Within rev-vdW-DF2, a 4-layer stack of InSe in AbbA CaaC AccA CaaC stacking (sites labeled bottom to top, uppercase for anions and lowercase for cations) (remark: not checked against measurements) is found to have a fixed lattice constant (a = a_monolayer) of 4.035 Å, an Eb per interface of 15.62 meV Å⁻², an electrostatic potential difference (vacuum above minus vacuum below) of 4.6 mV and an out-of-plane 2D polarisation (positive upwards) of 0.041 pC/m.
a bilayer of α-In2Se3-type In2S3 (fourfold side up) on α-In2Se3-type In2S3 (fourfold side down) sliding from AbBcA BcAaB to AbBcA CaBbC stacking (sites labeled bottom to top, uppercase for anions and lowercase for cations) was studied in LDA (remark: not checked against measurements), where its fixed lattice constant (a = a_monolayer) equals 3.824 Å and its peak interlayer shear stress (out of AbBcA BcAaB stacking) equals 450 MPa.
an antiparallel bilayer of ZrS2 on H-MoTe2 sliding from AbA BaC to AbA CbA stacking (stacking listed bottom to top, anions in uppercase, layers strained to a common in-plane lattice constant) was studied in LDA (remark: not checked against measurements), where its unit cell length a equals 3.529 Å.
a 4-layer stack of BN in Ab Ca Ab Ba stacking (sites labeled bottom to top, uppercase for anions and lowercase for cations) was studied in LDA (remark: not checked against measurements), where its fixed lattice constant (a = a_monolayer) equals 2.489 Å, its electrostatic potential difference (vacuum above minus vacuum below) equals -1.2 mV and its out-of-plane 2D polarisation (positive upwards) equals -0.011 pC/m.
Within r²SCAN+rVV10, AbA/CaC/AbA/BaB-stacked 4-layer WSe2 (sites labeled bottom to top, uppercase for anions and lowercase for cations) is found to have a fixed lattice constant (a = a_monolayer) of 3.303 Å.
a two-quintuple-layer α-In2Se3 slab (tetrahedral sides away from the van der Waals gap) during interlayer slip from AbBcA-BaCcB to AbBcA-CbAaC (compressed along the stacking direction at 8 GPa, stacking written bottom first, anions in caps) was studied in r²SCAN+rVV10 (remark: not checked against measurements; a layer's own planes slip at some shifts, so it may keep its form only by symmetry; the stacking is a saddle in r2SCAN+rVV10 once the layers' own planes may shear), where its fixed lattice constant (a = a_monolayer) equals 4.028 Å, its change in the electrostatic potential discontinuity, top-side minus bottom-side vacuum equals -127.7 mV and its reversible 2D polarisation P⊥ (half the absolute change in perpendicular dipole moment per unit area) equals 0.566 pC/m.
Within optB86b-vdW, a 3-layer stack of GaSe in AbbA CaaC AccA stacking (sites labeled bottom to top, uppercase for anions and lowercase for cations) (remark: not checked against measurements) is found to have a fixed lattice constant (a = a_monolayer) of 3.773 Å, an Eb per interface of 18.63 meV Å⁻², an electrostatic potential difference (vacuum above minus vacuum below) of 22.9 mV and an out-of-plane 2D polarisation (positive upwards) of 0.203 pC/m.
Within LDA, a bilayer of GaSe-type Ga2SSe (Se-Ga-Ga-S from the bottom) on H-MoTe2 sliding from AbA BaaB to AbA CbbC stacking (stacking listed bottom to top, anions in uppercase, layers strained to a common in-plane lattice constant) (remark: not checked against measurements) is found to have a unit cell length a of 3.539 Å, a change in the electrostatic potential discontinuity, top-side minus bottom-side vacuum of 17.2 mV, a reversible 2D polarisation P⊥ (half the absolute change in perpendicular dipole moment per unit area) of 0.076 pC/m, a sliding barrier (out of AbA BaaB stacking) of 30.33 meV per unit cell, a sliding barrier per area (out of AbA BaaB stacking) of 2.796 meV/Å² and a sliding barrier (out of AbA CbbC stacking) of 5.07 meV per unit cell.
a parallel bilayer of CdI2-type CaCl2 on InSe sliding from AbbA BcA to AbbA CaB stacking (stacking listed bottom to top, anions in uppercase, layers strained to a common in-plane lattice constant) was studied in r²SCAN+rVV10 (remark: not checked against measurements), where its unit cell length a equals 4.026 Å, its equibiaxial strain in the InSe layer equals 0.52 %, its biaxial strain of the CdI2-type CaCl2 layer equals -1.2 %, its change in the electrostatic potential discontinuity, top-side minus bottom-side vacuum equals -71.4 mV, its reversible 2D polarisation P⊥ (half the absolute change in perpendicular dipole moment per unit area) equals 0.316 pC/m and its interlayer binding energy (in AbbA CaB stacking) equals 11.54 meV/Å².
Within rev-vdW-DF2, antiparallel bilayer ZrSe2 sliding from AbC AcB to AbC BaC stacking (compressed along the stacking direction at 4 GPa, stacking written bottom first, anions in caps) (remark: not checked against measurements) is found to have a fixed lattice constant (a = a_monolayer) of 3.768 Å, a change in the electrostatic potential discontinuity, top-side minus bottom-side vacuum of -207.7 mV, a reversible 2D polarisation P⊥ (half the absolute change in perpendicular dipole moment per unit area) of 0.920 pC/m, a monolayer C11^2D of 67.3 N/m and a monolayer C12^2D of 12.7 N/m.
Within optB86b-vdW, a bilayer of MoSSe (Se-Mo-S from the bottom) on MoSe2 sliding from AbA BaB to AbA CbC stacking (sites lettered from the bottom, anions in capitals, strained to a common lattice) (remark: not checked against measurements) is found to have a unit cell length a of 3.257 Å, a change in the electrostatic potential discontinuity, top-side minus bottom-side vacuum of 8.3 mV and a reversible 2D polarisation P⊥ (half the absolute change in perpendicular dipole moment per unit area) of 0.037 pC/m.
AbA/BcB/CaC/AcA-stacked 4-layer MoS2 (sites labeled bottom to top, uppercase for anions and lowercase for cations) was studied in rev-vdW-DF2 (remark: not checked against measurements), where its fixed lattice constant (a = a_monolayer) equals 3.163 Å, its Eb per interface equals 22.70 meV Å⁻², its electrostatic potential difference (vacuum above minus vacuum below) equals -126.3 mV and its out-of-plane 2D polarisation (positive upwards) equals -1.118 pC/m.
Within optB86b-vdW, a 4-layer MoSe2 slab with the stacking sequence AbA/BcB/CaC/BcB (sites labeled bottom to top, uppercase for anions and lowercase for cations) (remark: not checked against measurements) is found to have a fixed lattice constant (a = a_monolayer) of 3.291 Å, an Eb per interface of 24.98 meV Å⁻², an electrostatic potential difference (vacuum above minus vacuum below) of -52.5 mV and an out-of-plane 2D polarisation (positive upwards) of -0.465 pC/m.
Within rev-vdW-DF2, a trilayer slab of one MoS2 layer beneath two WS2 layers with atomic planes in the sequence AbA BaB AcA from bottom to top (stacking listed bottom to top, anions in uppercase, layers strained to a common in-plane lattice constant) (remark: not checked against measurements) is found to have a unit cell length a of 3.168 Å, an Eb per interface of 22.56 meV Å⁻², an electrostatic potential difference (vacuum above minus vacuum below) of -25.8 mV and an out-of-plane 2D polarisation (positive upwards) of -0.228 pC/m.
a parallel bilayer van der Waals heterostructure of SnS2 on HfS2 undergoing interlayer sliding from AbC AbC to AbC BcA (stacking listed bottom to top, anions in uppercase, layers strained to a common in-plane lattice constant) was studied in optB86b-vdW (remark: not checked against measurements), where its unit cell length a equals 3.640 Å, its change in the electrostatic potential discontinuity, top-side minus bottom-side vacuum equals -26.4 mV and its reversible 2D polarisation P⊥ (half the absolute change in perpendicular dipole moment per unit area) equals 0.117 pC/m.
Within optB86b-vdW, a 5-layer stack of H-MoTe2 in AbA BcB AbA BcB AbA stacking (sites labeled bottom to top, uppercase for anions and lowercase for cations) (remark: not checked against measurements) is found to have a fixed lattice constant (a = a_monolayer) of 3.518 Å, an Eb per interface of 24.93 meV Å⁻², an electrostatic potential difference (vacuum above minus vacuum below) of 0.0 mV and an out-of-plane 2D polarisation (positive upwards) of 0.000 pC/m.